Calculated properties

Within r²SCAN+rVV10 with HSE06 band edges, Fm-3m SrO(100) on Pnma ScAlO3(001) is found to have a valence offset (film less substrate) of 0.820 eV and a conduction offset (film less substrate) of -0.941 eV. Within r2SCAN, Mn2Fe3Be (P63/mmc) is found to have a formation energy of 0.08 eV per atom. Ca2Bi2O7 (P3121) was studied in r2SCAN, where its shear modulus equals 65 GPa and its Young's modulus equals 164 GPa. Within a dielectric-dependent hybrid + spin-orbit coupling, the interface of SrGeO3 with NaSbO3 on a (001) LaAlO3 substrate is found to have a hole barrier from the first layer into the second of 1.02 eV, a calculated first layer's gap of 2.62 eV and a calculated second layer's gap of 4.08 eV. Fm-3m NaCl(100) on Fm-3m MnSe(100) was studied in r²SCAN+rVV10, where its work of separation equals 0.601 J/m², its shortest distance across equals 2.87 Å and its interface dipole equals -1.24 eV. Within r2SCAN, ZrGe2 on InAs(001) is found to have an interface energy of 0.0519 J/m². Within r²SCAN+rVV10, SrS(100) [Fm-3m]/RuP2(101) [Pnnm] is found to have a work of separation of 0.867 J/m², a shortest distance across of 2.63 Å and an interface dipole of -1.84 eV. Within r²SCAN+rVV10, Te2O5(001) [P21]/GaN(10-10) [P63mc] is found to have a work of separation of 1.35 J/m², a shortest distance across of 1.87 Å and an interface dipole of 0.969 eV. Within r²SCAN+rVV10, Ar(111) [Fm-3m]/V2O5(001) [P21/m] is found to have a work of separation of 0.122 J/m², a shortest distance across of 3.47 Å and an interface dipole of -0.0552 eV. Pnnm CuSe2(010) on P-3m1 MgI2(0001) was studied in r²SCAN+rVV10 (remark: this method failed a lab check: work of separation), where its work of separation equals 0.229 J/m². Within r²SCAN+rVV10, Mg2Si(110) [Fm-3m]/CaCN2(01-12) [R-3m] is found to have a work of separation of 0.744 J/m², a shortest distance across of 2.18 Å and an interface dipole of 1.43 eV. Within r²SCAN+rVV10, HfO2(100) [P42/nmc]/TiO2(110) [P42/mnm] is found to have a work of separation of 1.47 J/m², a shortest distance across of 1.73 Å and an interface dipole of -1.46 eV.